Calculated properties

rev-vdW-DF2 predicts that the reaction Ir(CH2CHCH2)(CO)3* → Ir(CO)3* + CH2CHCH2* on Ir(211) (remark: this method missed its lab check; it probably has a faster way to split) has an ETS − EIS, with the adsorbed reactant as initial state of 0.21 eV and an apparent activation energy relative to the gas-phase reactant of -3.77 eV. RPBE on rescaled r2SCAN geometries predicts that a freestanding 4.01 nm thick membrane with (111) surface orientation, made of ScAl3 (Pm-3m, No. 221) (17 atomic layers, 300 K, current along [10-1]) (remark: not checked against measurements) has a ballistic conductance per unit width at E − EF = -0.2 eV of 22.4 G₀/nm, a ballistic conductance per unit width at E − EF = -0.1 eV of 21.4 G₀/nm, a ballistic conductance per unit width at E − EF = +0.1 eV of 19.8 G₀/nm and a ballistic conductance per unit width at E − EF = +0.2 eV of 19.8 G₀/nm. r2SCAN-D4//ωB97X-D3(BJ) predicts that the polar dissociation of an isolated SiHClI2 molecule to SiHClI⁺ and I⁻ by electron impact (remark: not checked against measurements) has a 0 K thermochemical threshold energy of 7.61 eV. transition-state theory on HSE06-D3(BJ)//r2SCAN+rVV10 predicts that the reaction O-H* + Hf(MeCp)2Me(OMe) → O-Hf(MeCp)2(OMe)* + CH4 (Hf(MeCp)2Me(OMe) = methoxo(methyl)bis(methylcyclopentadienyl)hafnium) on β-Si3N4(0001) with 6.0 OH/nm² and 6.0 NH/nm² (1.50 nm² cell, gas at 10 Pa) (remark: r2SCAN+rVV10 missed its lab check on sticking probabilities; a lower path may exist; the slab has a lower form; with estimated vibrations) has a log10 of the net turnover frequency in s⁻¹ at 150 °C, neglecting competing reactions of 1.5, a log10 of the net turnover frequency in s⁻¹ at 250 °C, neglecting competing reactions of 0.8, a log10 of the net turnover frequency in s⁻¹ at 350 °C, neglecting competing reactions of 0.5 and a log10 of the net turnover frequency in s⁻¹ at 450 °C, neglecting competing reactions of 0.2. LAK on r2SCAN geometries predicts that a Ga atom (bonded to 4 O; 3.49 Å from the defect) at an O vacancy (charge +2; the missing O was bonded to 1 Ga and 2 Zn; nearest metals Ga at 2.3 Å, Zn at 2.9 Å, Ga at 2.9 Å, Zn at 2.9 Å and Ga at 3.3 Å) in amorphous ternary oxide containing gallium and zinc in a mole ratio of 5 to 1 (remark: such values missed their lab check; a learned potential made the glass) has a ⁷¹Ga NMR quadrupolar coupling parameter C_Q of 13.0 MHz. transition-state theory on optB88-vdW//r2SCAN+rVV10 gives bis(ethylcyclopentadienyl)ruthenium adsorbed on a full inhibitor layer of 1-octanethiol (bound by OctSH → C8H17S* + ½ H2; 6.1 per nm²), less one molecule per cell, on pristine Cu(111) (1.48 nm² cell) (remark: not checked against measurements; with estimated vibrations) a common logarithm of k_des in s⁻¹ for the molecularly adsorbed species leaving intact at 150 °C of 9.1, a common logarithm of k_des in s⁻¹ for the molecularly adsorbed species leaving intact at 250 °C of 10.9 and a common logarithm of k_des in s⁻¹ for the molecularly adsorbed species leaving intact at 350 °C of 12.0. DFT-PBEsol predicts that t-Hf0.5Zr0.5O2 (space group P42/nmc) with 3.12% Mg on cation sites, 1.56% compensating V_O and 3.12% uncompensated V_O, each per O site (stress-free, one quasi-random Zr16Hf15MgO61 cell) (remark: the same calculation in r2SCAN+rVV10 missed its lab check; the tetragonal cell is distorted, and is tetragonal only on average; the cell is held, and may deform if free) has an average low-frequency dielectric constant at constant strain of 34.0, a lowest eigenvalue of the clamped static dielectric tensor of 22.0, an intermediate principal static dielectric constant at constant strain of 39.0 and a largest principal static relative permittivity ε^S of 41.1. ωB97M-V/SMD//B3LYP-D4 gives the aqueous cleavage of the Si-O bond of Si(CH2Cl)(OH)2-OSiH3 (a cluster model of a low-k film or a silane's monolayer) by water (3 further explicit waters, in pure water, associative path) (remark: this method missed its lab check) a G_rel of the reactant complex (RC) at 25 °C, with the infinitely separated reactants set to zero of 11.3 kJ mol⁻¹, a Gibbs free energy of the first intermediate (adduct) relative to the separated reactants at 25 °C of 92.2 kJ mol⁻¹, a ΔG of the second intermediate vs. separated reactants (adduct, 25 °C) of 78.5 kJ mol⁻¹ and a ΔG of the product complex vs. separated reactants (25 °C) of 25.5 kJ mol⁻¹.